Computed values

r2SCAN, of the electrons alone, at long wavelengths predicts that trigonal BBeF5 in P31c, trigonal has a refractive index of 1.243 and a birefringence of 0.001.

PBE+U, of the electrons alone, at long wavelengths predicts that Ni7O8 in Fm-3m has a refractive index of 2.403 and a birefringence of 0.000.

Experimentally, AlP3O9 (amorphous) has a refractive index of 1.531 (at 546.06 nm, melt-quenched glass). r2SCAN, of the electrons alone, at long wavelengths predicts that C-type aluminium metaphosphate has a refractive index of 1.601 and a birefringence of 0.013.

r2SCAN, of the electrons alone, at long wavelengths predicts that rhombohedral K4S2Se in R-3m, rhombohedral has a refractive index of 1.910 and a birefringence of 0.543.

r2SCAN, of the electrons alone, at long wavelengths predicts that triclinic Lu2O9Zr3 in P1, triclinic has a refractive index of 2.131 and a birefringence of 0.054.

r2SCAN, of the electrons alone predicts that hexagonal LiO2Ta in P6_3/mmc, hexagonal has a refractive index of 2.715 and a birefringence of 1.156.

Measurements on AsI3 (R-3) find a refractive index of 2.23 (hexagonal, at 589 nm, along c, approximate). r2SCAN, of the electrons alone predicts that BiI3-type arsenic(III) iodide has a refractive index of 2.466 and a birefringence of 0.313.

r2SCAN, of the electrons alone predicts that monoclinic germanium(IV) chloride in P2_1/c, monoclinic has a refractive index of 1.611 and a birefringence of 0.010.